Computed values

crystal  space group  system  functional  remark  calculated E_LUMO − E_HOMO [eV]
Cd2 Se3 Te2 Zn3  #8  sulfur replacing selenium (SSe) (next to 4 Zn), 1 in 9  DFT (PBE)  -  0.042
Cd2 S3 Sn1  #164  neutral antisite cadmium on the tin sublattice (CdSn), 24-atom cell  BLYP  -  0.000
As3 Rb1 Zn4  #123  neutral rubidium vacancy (VRb), 32-atom cell  DFT (PBEsol)  -  0.000
Ga2 In1 Sb3  #156  neutral antimony vacancy (VSb) (next to 1 Ga and 3 In), 24-atom cell  PBE+D3(BJ)  doubtful: the moment doesn't fit the electron count, so bands are partly filled on this k-mesh  0.000